r2SCAN molecular dynamics gives one impact of a neutral 25 eV He atom on MoS2 monolayer (incident along the normal, on a line that passes 1.44 Å from S at the top and 1.89 Å from S at the top, slab at 0 K) (remark: not checked against measurements; one trajectory, not a mean) a kinetic energy of the transmitted He of 24.12 eV, a share of its energy that the transmitted He keeps of 96.5 %, an exit angle of the transmitted He (from the normal) of 6 degrees and a scattering angle of the transmitted He (from its incident direction) of 6 degrees.